formula & space group & case & method & remark & result \\
\hline
Ge₂SSeSn₂Te₂ & Pm & - & r2SCAN+rVV10 & - & electron band mass 0.29 m₀ \\
YCuSi & P63/mmc & Al substituting for Si, 1 in 8 & optPBE-vdW & doubtful: it includes the strain energy of another functional's geometry & substitution energy E$_{sub}$ 0.82 eV \\
Ta2NbW3 & C2/m & Hf substituting for Ta (site 2 of 3), 1 in 12 & DFT-LDA & - & DOS near E$_F$ (about ±0.4 eV) 0.765 states/eV per atom \\
In3AlAs2Sb2 & P3m1 & (11-20) surface, 6.6 Å film & DFT-LDA & - & EA 4.42 eV \\
Hf-Ti-Mo-Ni compound HfTiMoNi & F$\bar{4}$3m, cubic & (110) slab, 4.4 Å film & r2SCAN meta-GGA & - & WF 4.04 eV \\
Ta3Ru & Fm-3m & Ag substituting for Ru, 1 in 8 & HSE06 hybrid DFT & - & DOS near E$_F$ (about ±0.4 eV) 0.548 states/eV per atom \\
niobium molybdenum germanide (NbMoGe$_4$) & C2/m, monoclinic & Cr$_\text{Mo}$ defect, 1 in 6 & HSE06 hybrid DFT & - & DOS near E$_F$ (about ±0.4 eV) 0.263 states/eV per atom \\
V-Al compound V$_7$Al & R$\bar{3}$m, rhombohedral & - & HSE06 hybrid DFT & - & DOS near E$_F$ (about ±0.4 eV) 0.853 states/eV per atom \\
Sc2Ru3Al & Cmmm & (100) surface, 6.5 Å film & DFT (PBEsol) & doubtful & DOS near E$_F$ (about ±0.2 eV) 1.113 states/eV per atom \\
lutetium tantalum oxide (LuTaO$_4$) & P2$_1$/c, monoclinic & neutral Ta$_\text{i}$ defect, 48-atom cell & DFT (PBEsol) & - & total spin magnetic moment of the cell 0.992 Bohr magnetons; largest local magnetic moment (spin contribution) 0.172 Bohr magnetons \\
In-Sn compound InSn$_2$ & I4/mmm, tetragonal & (001) slab, 22.1 Å film & r2SCAN meta-GGA & - & surface energy 0.35 J m-2 \\
magnesium silver gallium sulfide (Mg$_2$AgGaS$_4$) & I$\bar{4}$2m, tetragonal & (100) slab, 14.2 Å film & LAK & - & EA 4.54 eV \\
lead telluride (PbTe$_2$) & Pa$\bar{3}$, cubic & (001) slab, 7.6 Å film & HSEsol & doubtful: it includes the strain energy of another functional's geometry & surface energy 0.14 J m-2 \\
Ta-W compound Ta$_{15}$W & Pm$\bar{3}$m, cubic & Nb$_\text{Ta}$ defect (site 1 of 4), 1 in 30 & OFR2 & doubtful: it includes the strain energy of another functional's geometry & substitution energy E$_{sub}$ 0.01 eV \\
Hf$_5$TiC$_2$N$_4$ & P$\bar{3}$m1, trigonal & neutral v$_\text{Hf}$ defect (site 2 of 3), 36-atom cell & optB88-vdW & - & DOS near E$_F$ (about ±0.4 eV) 0.197 states/eV per atom \\
Chevrel-phase Mo$_3$Te$_4$ & - & Cu$_\text{Mo}$ defect, 1 in 12 & r2SCAN meta-GGA & - & lattice parameter a 10.36 Å; lattice parameter c 11.74 Å; doped-site bond distance d$_{avg}$, averaged over the 9 nearest neighbours 2.767 Å; relative change in volume per atom -1.865 % \\
barium strontium calcium oxide (Ba$_4$SrCaO$_6$) & C2/m, monoclinic & - & r2SCAN meta-GGA & - & ΔE$_f$ -2.86 eV/atom \\
Co-Pd-Ni compound CoPdNi & C2/m, monoclinic & (100) slab, 10.6 Å film & r2SCAN meta-GGA & - & surface energy 1.90 J m-2 \\
KNaLaNbO5 & P4/nmm & Sn substituting for Nb, 1 in 4 & r2SCAN+D3(BJ)-ATM & - & substitution energy E$_{sub}$ 7.17 eV \\
Hg$_2$Zn$_2$S$_3$Se(010) surface & Cm, monoclinic & 6.0 Å film & SevenNet-0 (machine-learned potential) & - & surface energy 0.21 J m-2 \\
gold copper germanide (Au$_2$Cu$_8$Ge) & - & (100)-oriented slab, about 13 Å thick (on the ordered crystal's own axes), with Hg for the outermost Au & v2-sregTM & - & DOS near E$_F$ (about ±0.2 eV) 0.371 states/eV per atom \\
barium iron nitride (BaFeN$_3$) & C2/m, monoclinic & (010) slab, 6.6 Å film & r2SCAN meta-GGA & - & average nearest-neighbor distance ⟨d$_{NN}$⟩ 1.704 Å; film thickness (nucleus to nucleus) 4.638 Å; closest atom–atom distance 1.167 Å \\
Co-Cu-Al compound CoCu$_2$Al$_3$ & P3m1, trigonal & (11$\bar{2}$0) slab, 5.4 Å film & EAM (force field) & - & surface energy 1.43 J m-2 \\
Ti3Mo2Pt & Cmmm & - & DFT (PBEsol) & - & DOS near E$_F$ (about ±0.4 eV) 0.822 states/eV per atom; Voigt–Reuss–Hill shear modulus 69.32 GPa; E$_{Hill}$ 186.4 GPa; ν$_{VRH}$ 0.344; polycrystalline longitudinal sound velocity 5.489 km/s; shear sound speed (polycrystalline) 2.674 km/s \\